{"compound": "Al-doped polar orthorhombic Hf0.5Zr0.5O2 (Pca2₁) with Al on 6.25% of cation sites and charge-compensating vacancies on 1.56% of O sites", "system": "biaxially strained (-3%) (001) film, single Hf15Zr15Al2O63 SQS, coherent polarization reversal by exchange of the polar and nonpolar spacer layers", "method": "HSE06 on r²SCAN+rVV10 geometries", "remark": "not checked against measurements", "energy barrier to polarisation reversal, ΔE_b [meV per formula unit]": 49.4}
{"compound": "wurtzite AlN doped with 33.3% Lu on the cation sites", "system": "Al32Lu16N48 SQS (one configuration), (0001) film strained biaxially by 0%, homogeneous +P to -P or reverse switching through the layered hexagonal structure", "method": "DFT-PBEsol", "remark": "not checked against measurements", "energy barrier to polarisation reversal, ΔE_b [meV per formula unit]": 279.7, "energy of the switched state referenced to the as-built state, dopants staying on the same sites [meV per formula unit]": 1.8, "P_sp (half the switching charge along c) [μC cm⁻²]": 108.0}
{"compound": "wurtzite AlN co-doped with Sr (4.17% of cation sites) and Sn (4.17% of cation sites)", "system": "stress-free, one Al44Sr2Sn2N48 SQS, homogeneous ferroelectric reversal along the path through the layered-hexagonal nonpolar reference", "method": "DFT (LDA)", "remark": "not checked against measurements", "energy barrier to polarisation reversal, ΔE_b [meV per formula unit]": 232.0, "energy of the switched state referenced to the as-built state, dopants staying on the same sites [meV per formula unit]": 7.6, "P_sp (half the switching charge along c) [μC cm⁻²]": 131.4}
{"compound": "w-AlN", "system": "(0001) film with ε_xx = ε_yy = +2% in the film plane, all dipoles reversed together via the layered hexagonal structure", "method": "r²SCAN+rVV10", "remark": "not checked against measurements", "energy barrier to polarisation reversal, ΔE_b [meV per formula unit]": 282.4}